DFT results

Formula & System & Functional & Remark & Result \\
\hline
adsorbed layer of O atoms on Ru(10$\bar{1}$1) & 0.93 nm² cell & r2SCAN+rVV10//rev-vdW-DF2 & the surface itself rearranges; at best metastable in rev-vdW-DF2; a forced packing, past saturation; may be far too high, as forms that rebuild the surface were set aside & mean formation energy per adsorbate at 17.3 per nm², against O$_2$(g) -1.86 eV \\
an adlayer of NH2 on Si-terminated TaSi2(10-12) & 1.53 nm² cell & RPBE//rev-vdW-DF2 & not checked against measurements; the surface itself rearranges; lies above a mixture of thinner and denser layers in rev-vdW-DF2; may be far too high, as forms that rebuild the surface were set aside & E$_f$ per adsorbate at 14.4 nm⁻² (average, referenced to NH$_3$(g) and H$_2$(g)) 0.22 eV \\
an adlayer of C2H5 on W(110) & 1.14 nm² cell & optB88-vdW//rev-vdW-DF2 & a forced packing, past saturation & E$_f$ per adsorbate at 9.7 nm⁻² (average, referenced to CH$_4$(g) and H$_2$(g)) 1.63 eV; E$_f$ per adsorbate at 10.5 nm⁻² (average, referenced to CH$_4$(g) and H$_2$(g)) 1.91 eV \\
ethylcyclopentadienyl adlayer on the mixed Ni/Si-terminated NiSi(111) surface & 1.16 nm² cell & RPBE//rev-vdW-DF2 & not checked against measurements; a forced packing, past saturation & E$_f$ per adsorbate at 5.2 nm⁻² (average, referenced to CH$_4$(g) and H$_2$(g)) 9.23 eV \\
Si-terminated C54-TiSi$_2$(111) with an adlayer of C atoms & 1.36 nm² cell & optB88-vdW//rev-vdW-DF2 & not checked against measurements; the surface itself rearranges; lies above a mixture of thinner and denser layers in rev-vdW-DF2 & E$_f$ per adsorbate at 8.8 nm⁻² (average, referenced to CH$_4$(g) and H$_2$(g)) 1.88 eV; E$_f$ per adsorbate at 9.5 nm⁻² (average, referenced to CH$_4$(g) and H$_2$(g)) 1.88 eV \\
CH* on Al/Ir-terminated IrAl(110) & 1.02 nm² cell & rev-vdW-DF2 & not checked against measurements & E$_f$ per adsorbate at 1.0 nm⁻² (average, referenced to CH$_4$(g) and H$_2$(g)) 1.46 eV; E$_f$ per adsorbate at 3.9 nm⁻² (average, referenced to CH$_4$(g) and H$_2$(g)) 1.62 eV; E$_f$ per adsorbate at 5.9 nm⁻² (average, referenced to CH$_4$(g) and H$_2$(g)) 1.69 eV; E$_f$ per adsorbate at 11.7 nm⁻² (average, referenced to CH$_4$(g) and H$_2$(g)) 2.10 eV \\
CH$_3$C adsorbed on Rh(211) & 1.07 nm² cell & r2SCAN+rVV10//rev-vdW-DF2 & the slab's lower magnetic state isn't used & E$_f$ per adsorbate at 9.4 nm⁻² (average, referenced to CH$_4$(g) and H$_2$(g)) 1.54 eV; E$_f$ per adsorbate at 11.2 nm⁻² (average, referenced to CH$_4$(g) and H$_2$(g)) 1.88 eV \\
an adlayer of atomic H on Mo(110) & 1.12 nm² cell & rev-vdW-DF2 & at best metastable in rev-vdW-DF2 & mean formation energy per adsorbate at 22.3 per nm², against H$_2$(g) -0.43 eV; mean formation energy per adsorbate at 23.2 per nm², against H$_2$(g) -0.40 eV \\